First-principles data

HSE06 hybrid DFT gives tetragonal NbPt4 [I4/m, tetragonal] a formation energy of -0.6 eV per atom.

DFT-LDA gives tetragonal Sr4Ir4AlSnSi2 [I4mm, tetragonal] (remark: doubtful: it includes the strain energy of another functional's geometry) a formation energy of -0.6 eV per atom.

r2SCAN meta-GGA predicts that cubic Pb6SiO8 [F-43m, cubic] has a formation energy of -1.6 eV per atom.

r2SCAN meta-GGA gives tetragonal Ca2HgNSb [P4/mmm, tetragonal] a formation energy of -0.7 eV per atom.

GGA-PBEsol predicts that monoclinic K2Pb2S3 [C2/m, monoclinic] has a formation energy of -0.8 eV per atom.

RPA@r²SCAN gives trigonal SbSCl [P3m1, trigonal] (remark: doubtful: it includes the strain energy of another functional's geometry) a formation energy of -0.5 eV per atom.

WC predicts that trigonal Na3Cl2Br [P-3m1, trigonal] (remark: doubtful: it includes the strain energy of another functional's geometry) has a formation energy of -1.9 eV per atom.

DFT-LDA gives CdCuOS [P4/nmm] (remark: doubtful: it includes the strain energy of another functional's geometry) a formation energy of -0.6 eV per atom.

r2SCAN meta-GGA predicts that orthorhombic Pt6ZnGa [Cmmm, orthorhombic] has a formation energy of -0.3 eV per atom.

WC gives tetragonal MgLa2SiO6 [I4/m, tetragonal] (remark: doubtful: it includes the strain energy of another functional's geometry) a formation energy of -3.3 eV per atom.

DFT-LDA gives tetragonal Mg6LaSc [P4/mmm, tetragonal] a formation energy of -0.1 eV per atom.

r2SCAN meta-GGA predicts that orthorhombic Nb2Mo3Si [Cmmm, orthorhombic] has a formation energy of -0.2 eV per atom.